Simulation summary

yttrium platinum selenide (Y7Pt2Se2) (Imm2, #44), (010) facet, thickness t = 15.1 Å | DFT (r2SCAN) | density of states within about 0.2 eV of the Fermi level: 0.913 states/eV per atom
Ga2SeS, I substituting for Se in a sheet, 1 in 8 | DFT (LDA) | net spin moment of the cell: 0.999 μB | largest spin moment on one atom: 0.116 μB
intermetallic ZrAuGa (P6_3mc, #186), (11-20) facet, thickness t = 4.4 Å | DFT (r2SCAN) (remark: doubtful) | density of states within about 0.2 eV of the Fermi level: 0.795 states/eV per atom
barium silver germanide (Ba4AgGe) (C2/c, #15), (001) facet, thickness t = 9.2 Å | DFT (r2SCAN) | surface energy: 0.44 J/m²
intermetallic TaNi5 (P-1, #2) | DFT (PBEsol) | density of states within about 0.4 eV of the Fermi level: 0.921 states/eV per atom
calcium vanadium oxide (Ca2VO4) (Pbam, #55), (010) facet, thickness t = 9.2 Å | DFT (r2SCAN) | surface energy: 1.44 J/m²
yttrium iron iridium phosphide (Y2FeIr4P3) (C222, #21), Ru incorporated on the Ir sublattice (site 2 of 3), 1/12 substitution | DFT (r2SCAN) | lattice constant a: 5.720 Å | lattice constant b: 5.720 Å | lattice constant c: 9.800 Å | mean distance from the doped site to its 4 nearest neighbours: 2.387 Å | change in volume per atom: -0.121 %
NiSbTe (P2_13, #198), (001) facet, thickness t = 12.5 Å | hybrid DFT (HSE06) | density of states within about 0.2 eV of the Fermi level: 0.332 states/eV per atom
Mo2STe3 (C2/m, #12), sheet, 1 ML | rVV10 | energy of formation: -0.25 eV per atom
intermetallic Fe6Ga2Al (C2/m, #12), (100) facet, thickness t = 3.9 Å | hybrid DFT (HSE06) (remark: doubtful: it includes the strain energy of another functional's geometry) | surface energy: 1.62 J/m²
intermetallic RuPt2Ni2Al5 (P4mm, #99), Sn incorporated on the Al sublattice (site 2 of 5), 4% Sn doping | DFT (LDA) | density of states within about 0.4 eV of the Fermi level: 0.373 states/eV per atom
IrSbP (P2_1/c, #14), (010) facet, thickness t = 6.2 Å | TPSS | ionization potential: 4.98 eV
intermetallic Hf3In (P6_3/mmc, #194) | SCAN | density of states within about 0.4 eV of the Fermi level: 0.798 states/eV per atom
intermetallic V3W5 (P4/mmm, #123), (110) facet, thickness t = 10.9 Å | GAM | density of states within about 0.2 eV of the Fermi level: 0.725 states/eV per atom
InAl3As2Sb2 (P3m1), (11-20) surface, 4.2 Å film | optB88-vdW (remark: doubtful: it includes the strain energy of another functional's geometry) | surface energy: 0.48 J/m²
cerium iron silicide (CeFeSi) (P4/nmm, #129) | SCAN | density of states within about 0.4 eV of the Fermi level: 1.173 states/eV per atom | spin polarisation near the Fermi level: 49.16 % | largest spin moment on one atom: 0.546 μB
Al2Ge2O7 (P21/c), (010) surface, 9.6 Å film | DFT (LDA) | electron affinity: 5.11 eV
lead tin sulfide (Pb5Sn3S8) (Pmm2, #25) | DFT (PBEsol) | calculated gap between filled and empty levels: 0.039 eV
magnesium copper phosphide (Mg2Cu3P) (P6_3/mmc, #194), (10-10) facet, thickness t = 8.6 Å | DFT (PBEsol) | density of states within about 0.2 eV of the Fermi level: 0.218 states/eV per atom
vanadium niobium oxide (VNbO4) (Cmm2, #35) | DFT (PBEsol) | density of states within about 0.2 eV of the Fermi level: 0.525 states/eV per atom | spin polarisation near the Fermi level: 80.18 % | largest spin moment on one atom: 1.266 μB
FeSi-type osmium monosilicide | evGW0@PBEsol | calculated band gap: 0.90 eV [experiment: band gap = 0.34 eV (cubic FeSi type, 300 K)]
NaRbTeBr6 (P312, #149) | DFT (r2SCAN) | calculated smallest direct gap: 2.938 eV
TaSe2 (tantalum diselenide) (C2/m, #12) | HSE06+D3(BJ) | density of states within about 0.4 eV of the Fermi level: 0.384 states/eV per atom
intermetallic RuNi2Cu2 (R-3m, #166), (11-20) facet, thickness t = 7.7 Å | DFT (r2SCAN) | calculated band gap: 0.00 eV
Ga2Al2PSb3 (Amm2, #38) | DFT (PBEsol) | calculated band gap: 0.00 eV
intermetallic CaZnSn (F-43m, #216) | DFT (PBEsol) | lowest optical phonon at the zone centre (negative if imaginary): 154.2 cm⁻¹
antimonselite (antimony triselenide), sheet, 1 ML | rev-vdW-DF2 | calculated band gap: 0.80 eV [experiment: bulk Sb2Se3 (Pnma): band gap = 1.2 eV (300 K)]
barium tin oxide (Ba4Sn3O10) (I4/mmm, #139) | TPSSh | calculated widest gap near the Fermi level: 2.631 eV | calculated gap between filled and empty levels: 2.631 eV
iridium indium oxide (IrInO4) (P2_1/c, #14), (001) facet, thickness t = 5.2 Å | CHGNet 0.3.0 (machine-learned potential) | surface energy: 0.80 J/m²
intermetallic RuAl2 (I4/mmm, #139), Ni incorporated on the Al sublattice, 1/18 substitution | TM (remark: doubtful: it includes the strain energy of another functional's geometry) | substitution energy: 1.33 eV
AuAg5Zn6 (P-1), neutral Au-on-Ag antisite (site 3 of 3), 24-atom cell | DFT (PBEsol) (remark: doubtful: the k-mesh, or the interpolation on it, may be too coarse) | density of states within about 0.4 eV of the Fermi level: 0.236 states/eV per atom
TiWB2 (Pmc21) | r2SCAN+SOC | volume: 10.3 Å³ per atom